PBEsol ΔSCF on r2SCAN+rVV10 geometries gives a C atom (in C3H9Si; bonded to 3 H and Si; one of 3 alike) of reacted SiMe3Cl (split into C3H10OSi (with OH from the slab, with no bond to the surface) and Cl (on Zn)) on wurtzite ZnO(101̄0) hydroxylated to 3.0 terminal and 3.0 bridging OH plus 3.0 adsorbed H₂O per nm² (coverage 0.75 per nm²) (remark: its lab check passed, but had no case like this; other products may be lower) a C 1s core ionization energy (relative to the vacuum level of the surface with no adsorbate, calibrated using one experimental peak) of 288.82 eV. r2SCAN ΔSCF on r2SCAN+rVV10 geometries gives a C atom (bonded to 3 H and Pt; one of 2 alike) of intact adsorbed Pt(MeCp)Me3 on bare RuAl(110) (coverage 1.00 per nm²) (remark: its lab check passed, but had no case like this; partly dissociated, with a bond stretched by over 18%; at best metastable, as a reacted form is lower) a C 1s binding energy (referenced to the Fermi level, calibrated to one measured line) of 283.21 eV. r2SCAN ΔSCF on r2SCAN+rVV10 geometries predicts that a C atom (bonded to 3 H and C; one of 3 alike) of intact adsorbed dicobalt hexacarbonyl tert-butylacetylene on clean cubic TaN(100) in a distorted geometry (coverage 0.65 per nm²) (remark: its lab check passed, but had no case like this; the thin slab distorts; the surface is metastable, as it has a lower form; a lower magnetic state wasn't used; partly dissociated, with a bond stretched by over 18%; the slab is probably too thin, so it may be 0.4 eV off; the hole is probably overscreened in this small cell; a charge-transfer final state, so the main line may lie higher) has a C 1s binding energy (referenced to the Fermi level, calibrated to one measured line) of 284.68 eV. r2SCAN ΔSCF on r2SCAN+rVV10 geometries gives a C atom (bonded to 3 H and C; one of 6 alike) of intact adsorbed SiH2(NHtBu)2 on Ru(0001), with a quarter layer of O in hcp hollows (2×2) (coverage 0.57 per nm²) (remark: its lab check passed, but had no case like this; at best metastable, as a reacted form is lower) a C 1s binding energy (referenced to the Fermi level, calibrated to one measured line) of 284.33 eV.